formula & system & method & remark & electron-impact TICS at 50 eV [Å²] & electron-impact TICS at 70 eV [Å²] & electron-impact TICS at 100 eV [Å²] & electron-impact TICS at 200 eV [Å²] & electron-impact TICS at 500 eV [Å²] & electron-impact TICS at 1000 eV [Å²] \\
\hline
gaseous SnMe2(OH) & name: hydroxodimethyltin & binary-encounter-Bethe (BEB) theory on G0W0 levels//ωB97X-D3(BJ) & not checked against measurements & 12.4 & 12.9 & 12.3 & 9.61 & 5.56 & 3.35 \\
gaseous Rh(C2H4) & name: (ethylene)rhodium & binary-encounter-Bethe (BEB) theory on G0W0 levels//ωB97X-D3(BJ) & not checked against measurements & 14.5 & 15.0 & 14.4 & 11.4 & 6.71 & 4.07 \\
gaseous WCp(CO)2(NO) & name: dicarbonyl(cyclopentadienyl)(nitrosyl)tungsten & binary-encounter-Bethe (BEB) theory on G0W0 levels//ωB97X-D3(BJ) & not checked against measurements & 25.0 & 26.7 & 26.4 & 21.4 & 12.9 & 7.87 \\
gaseous W(OH)3 & name: trihydroxotungsten & binary-encounter-Bethe (BEB) theory on G0W0 levels//ωB97X-D3(BJ) & not checked against measurements; a ground state's spin is unsure & 11.3 & 12.1 & 12.1 & 10.0 & 6.10 & 3.76 \\
gaseous Fe(dmbd)(CO)3 & name: tricarbonyl(2,3-dimethylbutadiene)iron & binary-encounter-Bethe (BEB) theory on G0W0 levels//ωB97X-D3(BJ) & not checked against measurements & 26.1 & 28.5 & 28.6 & 23.9 & 14.7 & 9.13 \\
gaseous Hf(NEtMe)3 & name: tris(ethylmethylamido)hafnium & binary-encounter-Bethe (BEB) theory on G0W0 levels//ωB97X-D3(BJ) & not checked against measurements & 39.6 & 41.3 & 39.8 & 31.1 & 18.1 & 10.9 \\
gaseous Au(CO) & name: carbonylgold & binary-encounter-Bethe (BEB) theory on G0W0 levels//ωB97X-D3(BJ) & not checked against measurements & 9.21 & 9.78 & 9.69 & 8.01 & 4.91 & 3.03 \\
gaseous Ru(C2H4)(CO)3 & name: tricarbonyl(ethylene)ruthenium & binary-encounter-Bethe (BEB) theory on G0W0 levels//ωB97X-D3(BJ) & not checked against measurements & 19.3 & 20.8 & 20.7 & 17.1 & 10.4 & 6.38 \\
gaseous Zr(MeCp)(OMe) & name: methoxo(methylcyclopentadienyl)zirconium & binary-encounter-Bethe (BEB) theory on G0W0 levels//ωB97X-D3(BJ) & not checked against measurements & 25.7 & 26.6 & 25.6 & 20.0 & 11.6 & 7.04 \\
gaseous Rh(allyl) & name: (allyl)rhodium & binary-encounter-Bethe (BEB) theory on G0W0 levels//ωB97X-D3(BJ) & not checked against measurements & 17.0 & 17.5 & 16.9 & 13.3 & 7.84 & 4.75 \\
gaseous RhCp(OH2) & name: aqua(cyclopentadienyl)rhodium & binary-encounter-Bethe (BEB) theory on G0W0 levels//ωB97X-D3(BJ) & not checked against measurements & 23.7 & 24.6 & 23.8 & 18.9 & 11.1 & 6.76 \\
gaseous SnMe3(NiPr2) & name: (diisopropylamido)trimethyltin & binary-encounter-Bethe (BEB) theory on Hartree-Fock orbitals with an ωB97M-V threshold & not checked against measurements & 29.3 & 31.0 & 30.0 & 23.5 & 13.7 & 8.24 \\
gaseous NiMe & name: methylnickel & binary-encounter-Bethe (BEB) theory on G0W0 levels//ωB97X-D3(BJ) & not checked against measurements & 7.11 & 7.67 & 7.78 & 6.84 & 4.54 & 2.92 \\
gaseous Ti(NEt2)2 & name: bis(diethylamido)titanium & binary-encounter-Bethe (BEB) theory on G0W0 levels//ωB97X-D3(BJ) & not checked against measurements & 33.2 & 34.8 & 33.6 & 26.5 & 15.5 & 9.38 \\
gaseous Si(NHSiMe3) & name: (trimethylsilylamido)silicon & binary-encounter-Bethe (BEB) theory on G0W0 levels//ωB97X-D3(BJ) & not checked against measurements & 19.0 & 19.4 & 18.4 & 14.0 & 7.97 & 4.76 \\
gaseous Ti(OH) & name: hydroxotitanium & binary-encounter-Bethe (BEB) theory on G0W0 levels//ωB97X-D3(BJ) & not checked against measurements; a ground state's spin is unsure & 7.19 & 7.40 & 7.19 & 5.82 & 3.53 & 2.17 \\
gaseous IrH(CO) & name: carbonylhydridoiridium & binary-encounter-Bethe (BEB) theory on G0W0 levels//ωB97X-D3(BJ) & not checked against measurements & 10.8 & 11.3 & 11.0 & 8.85 & 5.29 & 3.23 \\
gaseous Hf(MeCp)2 & name: bis(methylcyclopentadienyl)hafnium & binary-encounter-Bethe (BEB) theory on G0W0 levels//ωB97X-D3(BJ) & not checked against measurements; a ground state's spin is unsure & 36.4 & 37.4 & 35.7 & 27.5 & 15.9 & 9.55 \\
gaseous YCp2 & name: bis(cyclopentadienyl)yttrium & binary-encounter-Bethe (BEB) theory on G0W0 levels//ωB97X-D3(BJ) & not checked against measurements & 29.4 & 30.3 & 28.8 & 22.3 & 12.9 & 7.74 \\
gaseous HfCl2(OH) & name: dichloro(hydroxo)hafnium & binary-encounter-Bethe (BEB) theory on G0W0 levels//ωB97X-D3(BJ) & not checked against measurements & 12.9 & 13.5 & 13.0 & 10.2 & 5.93 & 3.58 \\
gaseous YH(NMe2)2 & name: bis(dimethylamido)hydridoyttrium & binary-encounter-Bethe (BEB) theory on Hartree-Fock orbitals with an ωB97M-V threshold & not checked against measurements & 19.8 & 20.8 & 20.2 & 15.9 & 9.31 & 5.64 \\
gaseous BH(OH2) & name: aquahydridoboron & binary-encounter-Bethe (BEB) theory on G0W0 levels//ωB97X-D3(BJ) & not checked against measurements; a structure keeps a stray imaginary mode & 5.99 & 6.06 & 5.72 & 4.41 & 2.55 & 1.54 \\
gaseous Al(SiH3) & name: (silyl)aluminium & binary-encounter-Bethe (BEB) theory on G0W0 levels//ωB97X-D3(BJ) & not checked against measurements & 9.63 & 9.16 & 8.14 & 5.70 & 3.04 & 1.77 \\
gaseous Ga(iPr)2 & name: diisopropylgallium & binary-encounter-Bethe (BEB) theory on G0W0 levels//ωB97X-D3(BJ) & not checked against measurements & 21.0 & 21.9 & 21.1 & 16.7 & 9.92 & 6.09 \\
gaseous VEt3(OH) & name: triethyl(hydroxo)vanadium & binary-encounter-Bethe (BEB) theory on Hartree-Fock orbitals with an ωB97M-V threshold & not checked against measurements & 20.4 & 21.9 & 21.6 & 17.5 & 10.4 & 6.34 \\
gaseous W(NtBu)(NMe2)2 & name: (tert-butylimido)bis(dimethylamido)tungsten & binary-encounter-Bethe (BEB) theory on G0W0 levels//ωB97X-D3(BJ) & not checked against measurements & 37.6 & 39.1 & 37.6 & 29.4 & 17.1 & 10.3 \\
gaseous IrCp(OH2) & name: aqua(cyclopentadienyl)iridium & binary-encounter-Bethe (BEB) theory on G0W0 levels//ωB97X-D3(BJ) & not checked against measurements; a ground state's spin is unsure & 25.0 & 25.6 & 24.5 & 19.1 & 11.2 & 6.74 \\